{"formula": "Cd8O2Se5S", "sg": "P1", "xc": "SevenNet-l3i5+D3(BJ) (machine-learned potential)", "bulk modulus K [GPa]": 60}
{"formula": "tetragonal Ca2GaPt4Sn3", "sg": "P-4m2, #115", "case": "neutral calcium vacancy (V_{Ca}), 30-atom host supercell", "xc": "r2SCAN+SOC", "electronic DOS in a window of about ±0.4 eV centered on the Fermi energy [states/eV per atom]": 0.495}
{"formula": "orthorhombic CuFePt", "sg": "Imm2, #44", "xc": "MACE-MPA-0 (machine-learned potential)", "lowest optical-branch frequency at the BZ center (negative for an imaginary mode) [cm⁻¹]": 122.8}
{"formula": "monoclinic AuCuHf8Ni6", "sg": "Cm, #8", "xc": "DFT-HSE06", "calculated energy band gap [eV]": 0.00}
{"formula": "tetragonal Co2GaNb2Sb", "sg": "I-42d, #122", "case": "(110) face, 6.1 Å thin film", "xc": "DFT-r2SCAN", "electron work function [eV]": 4.17}
{"formula": "hexagonal FeNi6Rh", "sg": "P-6m2, #187", "case": "neutral nickel vacancy (V_{Ni}) (site 2 of 2), 24-atom host supercell", "xc": "DFT-PBEsol", "electronic DOS in a window of about ±0.4 eV centered on the Fermi energy [states/eV per atom]": 1.184, "degree of spin polarisation around EF [%]": -50.58, "total magnetization of the cell [μ_B]": 22.25, "maximum local spin moment [μ_B]": 2.977}
{"formula": "tetragonal Ca3Se4Sn", "sg": "P4/mmm, #123", "case": "(110) face, 5.9 Å thin film", "xc": "DFT-HSE06", "calculated energy band gap [eV]": 2.28}
{"formula": "In6Ga2TeSe7", "sg": "Cm", "case": "sheet, 1 layer", "xc": "PBEsol+D3(BJ)", "remark": "doubtful", "valence band maximum below the vacuum level [eV]": 5.55}
{"formula": "tetragonal GaPd4SnZn2", "sg": "P4/mmm, #123", "xc": "DFT-r2SCAN", "a [Å]": 4.319, "c [Å]": 6.458}
{"formula": "tetragonal AlInS2", "sg": "I4/mcm, #140", "case": "(100) face, 3.9 Å thin film", "xc": "SCAN+rVV10", "CBM depth below vacuum [eV]": 5.27}
{"formula": "monoclinic BaCs2Sn2Te4", "sg": "C2/m, #12", "case": "neutral hydrogen at an interstitial site (H_{i}), 27-atom supercell, referenced to the pure elements", "xc": "DFT-HSE06", "remark": "doubtful: it includes the strain energy of another functional's geometry", "formation energy E_f [eV]": 1.24}
{"formula": "CaF2-type uranium dinitride", "case": "(111) face, 18.1 Å thin film", "xc": "LDA+SOC", "CBM depth below vacuum [eV]": 5.03}
{"formula": "MgAgCuIn", "sg": "F-43m", "case": "(110) surface, 9.2 Å film", "xc": "TM", "calculated energy band gap [eV]": 0.00}
{"formula": "tetragonal CaMg3Sr2", "sg": "P4/mmm, #123", "case": "(110) face, 5.7 Å thin film", "xc": "DFT-HSE06", "remark": "doubtful: it includes the strain energy of another functional's geometry", "γ_surf [J m⁻²]": 0.49}
{"formula": "TiPtNiZn", "sg": "I-4m2", "case": "Ta substituting for Ti, 1 in 8", "xc": "MACE-MPA-0 (machine-learned potential)", "substitutional energy [eV]": 0.85}
{"formula": "monoclinic Al3CeNiSi", "sg": "Cm, #8", "xc": "OFR2", "calculated energy band gap [eV]": 0.00}
{"formula": "monoclinic Ag8In3Sr3", "sg": "C2/m, #12", "case": "tin dopant on an indium site (Sn_{In}) (next to 6 Ag and 2 In), 1/6 substitution", "xc": "DFT-HSE06", "electronic DOS in a window of about ±0.4 eV centered on the Fermi energy [states/eV per atom]": 0.395}
{"formula": "tetragonal Al4RhRu3", "sg": "I4/mmm, #139", "case": "(100) face, 6.3 Å thin film", "xc": "DFT (LDA)", "electron work function [eV]": 4.88}
{"formula": "orthorhombic AlCNOTi4", "sg": "Imm2, #44", "xc": "r2SCAN+rVV10", "electronic DOS in a window of about ±0.4 eV centered on the Fermi energy [states/eV per atom]": 0.300}
{"formula": "tetragonal CuMo2Ti3", "sg": "P4/mmm, #123", "case": "neutral molybdenum vacancy (V_{Mo}), 24-atom host supercell", "xc": "DFT-PBEsol", "electronic DOS in a window of about ±0.4 eV centered on the Fermi energy [states/eV per atom]": 1.125}
{"formula": "monoclinic AlBi2GaS4", "sg": "C2/m, #12", "xc": "MACE-MPA-0 (machine-learned potential)", "V/N [Å³/atom]": 22.8}
{"formula": "rhombohedral LaSSeY", "sg": "R3m, #160", "case": "(11-20) face, 16.1 Å thin film", "xc": "PET-OMat-S (machine-learned potential)", "γ_surf [J m⁻²]": 0.85}
{"formula": "In7P4As3", "sg": "R3m", "case": "Zn substituting for In (site 1 of 7), 1 in 21", "xc": "DFT-HSE06", "calculated widest DOS gap near the Fermi level EF [eV]": 0.743, "calculated gap between the highest occupied and lowest unoccupied levels [eV]": 0.000}
{"formula": "Nb3Ru", "sg": "Immm", "xc": "optB88-vdW", "electronic DOS in a window of about ±0.2 eV centered on the Fermi energy [states/eV per atom]": 0.638, "average vF [10⁵ m/s]": 5.399}